Computed values

Calculations on free-standing rs-MgO(100) (bulk space group Fm-3m, thickness of 7 cation layers) (3×3 cell, bare, doped with 1 Be for Mg per 79 Å² cell, dopants in the middle layers) with r2SCAN+rVV10 (remark: not checked against measurements) yield a mean Δ bond vector, doped vs undoped, cation layer 1 from the surface, symmetrized over both faces of 0.01 angstrom, a mean Δ bond vector, doped vs undoped, cation layer 2 from the surface, symmetrized over both faces of 0.01 angstrom, a mean Δ bond vector, doped vs undoped, cation layer 3 from the surface, symmetrized over both faces of 0.04 angstrom and a mean Δ bond vector, doped vs undoped, cation layer 4 from the surface, symmetrized over both faces of 0.12 angstrom.

Calculations on a free-standing rutile (P42/mnm) GeO2(110) slab with 6 cation layers (2×1 cell, bare, doped with 2 Al for Ge and 1 O vacancy per 36 Å² cell, dopants in the outermost cation layer) with r2SCAN+rVV10 (remark: not checked against measurements) yield a mean change on doping in the bond vectors of cation layer 1, counted from the face near the dopants of 0.35 angstrom, a mean change on doping in the bond vectors of cation layer 2, counted from the face near the dopants of 0.06 angstrom, a mean change on doping in the bond vectors of cation layer 3, counted from the face near the dopants of 0.02 angstrom, a mean change on doping in the bond vectors of cation layer 4, counted from the face near the dopants of 0.01 angstrom, a mean change on doping in the bond vectors of cation layer 5, counted from the face near the dopants of 0.00 angstrom and a mean change on doping in the bond vectors of cation layer 6, counted from the face near the dopants of 0.00 angstrom.

Calculations on a vacuum-separated Hf0.5Zr0.5O2 (101) slab containing 6 cation planes and constructed from the tetragonal structure (space group P42/nmc) (indexed on a 3.6 × 3.6 × 5.2 Å cell, Hf and Zr in alternate planes, bare, doped with 1 Ta for Hf and 1 N for O per 45 Å² cell, dopants in the middle layers) with r2SCAN+rVV10 (remark: not checked against measurements; the doped film is only metastable) yield a mean Δ bond vector, doped vs undoped, cation layer 1 from the surface, symmetrized over both faces of 0.14 angstrom, a mean Δ bond vector, doped vs undoped, cation layer 2 from the surface, symmetrized over both faces of 0.11 angstrom and a mean Δ bond vector, doped vs undoped, cation layer 3 from the surface, symmetrized over both faces of 0.10 angstrom.

Calculations on a free-standing rutile (P42/mnm) TiO2(110) slab with 6 cation layers (2×1 cell, bare, doped with 1 La for Ti and 1 interstitial H per 38 Å² cell, dopants in the second cation layer) with r2SCAN+rVV10 (remark: not checked against measurements) yield a mean change on doping in the bond vectors of cation layer 1, counted from the face near the dopants of 0.42 angstrom, a mean change on doping in the bond vectors of cation layer 2, counted from the face near the dopants of 0.50 angstrom, a mean change on doping in the bond vectors of cation layer 3, counted from the face near the dopants of 0.07 angstrom, a mean change on doping in the bond vectors of cation layer 4, counted from the face near the dopants of 0.04 angstrom, a mean change on doping in the bond vectors of cation layer 5, counted from the face near the dopants of 0.02 angstrom and a mean change on doping in the bond vectors of cation layer 6, counted from the face near the dopants of 0.01 angstrom.

Calculations on a free-standing rutile (P42/mnm) GeO2(110) slab with 6 cation layers (2×1 cell, bare, doped with 1 Si for Ge per 36 Å² cell, dopants in the second cation layer) with r2SCAN+rVV10 (remark: not checked against measurements) yield a mean change on doping in the bond vectors of cation layer 1, counted from the face near the dopants of 0.03 angstrom, a mean change on doping in the bond vectors of cation layer 2, counted from the face near the dopants of 0.05 angstrom, a mean change on doping in the bond vectors of cation layer 3, counted from the face near the dopants of 0.02 angstrom, a mean change on doping in the bond vectors of cation layer 4, counted from the face near the dopants of 0.01 angstrom, a mean change on doping in the bond vectors of cation layer 5, counted from the face near the dopants of 0.00 angstrom and a mean change on doping in the bond vectors of cation layer 6, counted from the face near the dopants of 0.00 angstrom.

With r2SCAN+rVV10, we obtain for a free-standing (010) film of 6 cation layers cut from polar orthorhombic (Pca21) HfO2 (polar axis c, 2×1 cell, bare, doped with 2 La for Hf and 1 O vacancy per 53 Å² cell, dopants in the middle layers) (remark: not checked against measurements; includes the doped film's leaving its phase) a mean Δ bond vector, doped vs undoped, cation layer 1 from the face with the higher undoped vacuum level of 0.19 angstrom, a mean Δ bond vector, doped vs undoped, cation layer 2 from the face with the higher undoped vacuum level of 0.67 angstrom, a mean Δ bond vector, doped vs undoped, cation layer 3 from the face with the higher undoped vacuum level of 1.01 angstrom, a mean Δ bond vector, doped vs undoped, cation layer 4 from the face with the higher undoped vacuum level of 0.75 angstrom, a mean Δ bond vector, doped vs undoped, cation layer 5 from the face with the higher undoped vacuum level of 0.47 angstrom and a mean Δ bond vector, doped vs undoped, cation layer 6 from the face with the higher undoped vacuum level of 0.24 angstrom.

With r2SCAN+rVV10, we obtain for a freestanding (-111)-oriented monoclinic ZrO2 (P21/c) thin film with a thickness of 6 cation layers (bare, doped with 2 Gd for Zr and 1 O vacancy per 44 Å² cell, dopants in the second cation layer) (remark: not checked against measurements; includes a move of the O vacancy to the surface) a mean change on doping in the bond vectors of cation layer 1, counted from the face near the dopants of 0.81 angstrom, a mean change on doping in the bond vectors of cation layer 2, counted from the face near the dopants of 0.50 angstrom, a mean change on doping in the bond vectors of cation layer 3, counted from the face near the dopants of 0.25 angstrom, a mean change on doping in the bond vectors of cation layer 4, counted from the face near the dopants of 0.13 angstrom, a mean change on doping in the bond vectors of cation layer 5, counted from the face near the dopants of 0.07 angstrom and a mean change on doping in the bond vectors of cation layer 6, counted from the face near the dopants of 0.05 angstrom.

With r2SCAN+rVV10, we obtain for a freestanding (-111)-oriented monoclinic HfO2 (P21/c) thin film with a thickness of 6 cation layers (bare, doped with 2 Nd for Hf and 1 O vacancy per 44 Å² cell, dopants in the outermost cation layer) (remark: not checked against measurements) a mean change on doping in the bond vectors of cation layer 1, counted from the face near the dopants of 0.52 angstrom, a mean change on doping in the bond vectors of cation layer 2, counted from the face near the dopants of 0.08 angstrom, a mean change on doping in the bond vectors of cation layer 3, counted from the face near the dopants of 0.02 angstrom, a mean change on doping in the bond vectors of cation layer 4, counted from the face near the dopants of 0.01 angstrom, a mean change on doping in the bond vectors of cation layer 5, counted from the face near the dopants of 0.00 angstrom and a mean change on doping in the bond vectors of cation layer 6, counted from the face near the dopants of 0.00 angstrom.

Calculations on an unsupported (10-10) nanosheet of 6 cation layers taken from the wurtzite polymorph of ZnO (P6_3mc) (2×1 cell, bare, doped with 2 N for O and 1 O vacancy per 34 Å² cell, dopants in the outermost cation layer) with r2SCAN+rVV10 (remark: not checked against measurements) yield a mean change on doping in the bond vectors of cation layer 1, counted from the face near the dopants of 0.90 angstrom, a mean change on doping in the bond vectors of cation layer 2, counted from the face near the dopants of 0.08 angstrom, a mean change on doping in the bond vectors of cation layer 3, counted from the face near the dopants of 0.02 angstrom, a mean change on doping in the bond vectors of cation layer 4, counted from the face near the dopants of 0.01 angstrom, a mean change on doping in the bond vectors of cation layer 5, counted from the face near the dopants of 0.00 angstrom and a mean change on doping in the bond vectors of cation layer 6, counted from the face near the dopants of 0.00 angstrom.

Calculations on an isolated slab with 6 metal-atom layers built from bulk ferroelectric Pca21 Hf0.5Zr0.5O2 in the (111) orientation (polar axis c, Hf and Zr in alternate planes, with 1 × (OH⁻ added on the positive face and H⁺ added on the negative face), doped with 2 Gd for Hf and 1 O vacancy per 45 Å² cell, dopants in the outermost cation layer at the polarization's negative face) with r2SCAN+rVV10 (remark: not checked against measurements; includes a lasting rearrangement of the host) yield an average bond-vector distortion on doping, cation layer 1 counted from the P⁺ face of 0.00 angstrom, an average bond-vector distortion on doping, cation layer 2 counted from the P⁺ face of 0.00 angstrom, an average bond-vector distortion on doping, cation layer 3 counted from the P⁺ face of 0.00 angstrom, an average bond-vector distortion on doping, cation layer 4 counted from the P⁺ face of 0.02 angstrom, an average bond-vector distortion on doping, cation layer 5 counted from the P⁺ face of 0.11 angstrom and an average bond-vector distortion on doping, cation layer 6 counted from the P⁺ face of 0.64 angstrom.

Calculations on an isolated slab with 6 metal-atom layers built from bulk ferroelectric Pca21 Hf0.5Zr0.5O2 in the (100) orientation (polar axis c, Hf and Zr in alternate planes, 1×2 cell, bare, doped with 1 Ge for Hf per 51 Å² cell, dopants in the second cation layer at the face with the lower vacuum level before doping) with r2SCAN+rVV10 (remark: not checked against measurements) yield a mean Δ bond vector, doped vs undoped, cation layer 1 from the face with the higher undoped vacuum level of 0.02 angstrom, a mean Δ bond vector, doped vs undoped, cation layer 2 from the face with the higher undoped vacuum level of 0.04 angstrom, a mean Δ bond vector, doped vs undoped, cation layer 3 from the face with the higher undoped vacuum level of 0.07 angstrom, a mean Δ bond vector, doped vs undoped, cation layer 4 from the face with the higher undoped vacuum level of 0.16 angstrom, a mean Δ bond vector, doped vs undoped, cation layer 5 from the face with the higher undoped vacuum level of 0.34 angstrom and a mean Δ bond vector, doped vs undoped, cation layer 6 from the face with the higher undoped vacuum level of 0.30 angstrom.

Calculations on a freestanding (-111)-oriented monoclinic ZrO2 (P21/c) thin film with a thickness of 6 cation layers (bare, doped with 1 La for Zr and 1 interstitial H per 44 Å² cell, dopants in the second cation layer) with r2SCAN+rVV10 (remark: not checked against measurements) yield a mean change on doping in the bond vectors of cation layer 1, counted from the face near the dopants of 0.11 angstrom, a mean change on doping in the bond vectors of cation layer 2, counted from the face near the dopants of 0.25 angstrom, a mean change on doping in the bond vectors of cation layer 3, counted from the face near the dopants of 0.13 angstrom, a mean change on doping in the bond vectors of cation layer 4, counted from the face near the dopants of 0.03 angstrom, a mean change on doping in the bond vectors of cation layer 5, counted from the face near the dopants of 0.01 angstrom and a mean change on doping in the bond vectors of cation layer 6, counted from the face near the dopants of 0.01 angstrom.

Calculations on a free-standing (111) film of 6 cation layers cut from monoclinic (P21/c) Hf0.5Zr0.5O2 (Hf and Zr in alternate planes, bare, doped with 1 La for Hf and 1 interstitial H per 49 Å² cell, dopants in the outermost cation layer) with r2SCAN+rVV10 (remark: not checked against measurements) yield a mean change on doping in the bond vectors of cation layer 1, counted from the face near the dopants of 0.30 angstrom, a mean change on doping in the bond vectors of cation layer 2, counted from the face near the dopants of 0.12 angstrom, a mean change on doping in the bond vectors of cation layer 3, counted from the face near the dopants of 0.06 angstrom, a mean change on doping in the bond vectors of cation layer 4, counted from the face near the dopants of 0.02 angstrom, a mean change on doping in the bond vectors of cation layer 5, counted from the face near the dopants of 0.01 angstrom and a mean change on doping in the bond vectors of cation layer 6, counted from the face near the dopants of 0.00 angstrom.

Calculations on an isolated slab with 6 metal-atom layers built from bulk ferroelectric Pca21 ZrO2 in the (001) orientation (polar axis c, 1×2 cell, with 2 × (OH⁻ added on the positive face and H⁺ added on the negative face), doped with 1 Mg for Zr and 1 O vacancy per 53 Å² cell, dopants in the outermost cation layer at the polarization's positive face) with r2SCAN+rVV10 (remark: not checked against measurements; the doped film is only metastable; includes a lasting rearrangement of the host) yield an average bond-vector distortion on doping, cation layer 1 counted from the P⁺ face of 0.54 angstrom, an average bond-vector distortion on doping, cation layer 2 counted from the P⁺ face of 0.15 angstrom, an average bond-vector distortion on doping, cation layer 3 counted from the P⁺ face of 0.05 angstrom, an average bond-vector distortion on doping, cation layer 4 counted from the P⁺ face of 0.02 angstrom, an average bond-vector distortion on doping, cation layer 5 counted from the P⁺ face of 0.01 angstrom and an average bond-vector distortion on doping, cation layer 6 counted from the P⁺ face of 0.00 angstrom.

Calculations on an isolated slab with 6 metal-atom layers built from bulk ferroelectric Pca21 HfO2 in the (010) orientation (polar axis c, 2×1 cell, bare, doped with 1 Si for Hf per 53 Å² cell, dopants in the second cation layer at the face with the higher vacuum level before doping) with r2SCAN+rVV10 (remark: not checked against measurements) yield a mean Δ bond vector, doped vs undoped, cation layer 1 from the face with the higher undoped vacuum level of 0.11 angstrom, a mean Δ bond vector, doped vs undoped, cation layer 2 from the face with the higher undoped vacuum level of 0.18 angstrom, a mean Δ bond vector, doped vs undoped, cation layer 3 from the face with the higher undoped vacuum level of 0.12 angstrom, a mean Δ bond vector, doped vs undoped, cation layer 4 from the face with the higher undoped vacuum level of 0.04 angstrom, a mean Δ bond vector, doped vs undoped, cation layer 5 from the face with the higher undoped vacuum level of 0.02 angstrom and a mean Δ bond vector, doped vs undoped, cation layer 6 from the face with the higher undoped vacuum level of 0.01 angstrom.

With r2SCAN+rVV10, we obtain for a vacuum-separated ZrO2 (101) slab containing 6 cation planes and constructed from the tetragonal structure (space group P42/nmc) (indexed on a 3.6 × 3.6 × 5.2 Å cell, bare, doped with 1 Si for Zr per 45 Å² cell, dopants in the middle layers) (remark: not checked against measurements) a mean Δ bond vector, doped vs undoped, cation layer 1 from the surface, symmetrized over both faces of 0.12 angstrom, a mean Δ bond vector, doped vs undoped, cation layer 2 from the surface, symmetrized over both faces of 0.15 angstrom and a mean Δ bond vector, doped vs undoped, cation layer 3 from the surface, symmetrized over both faces of 0.26 angstrom.